Q: What does DFT (r2SCAN) give for orthorhombic AuLu3N (space group Pnma, No. 62) (non-spin-polarized)?
A: The volume is 19.4 Å3/atom.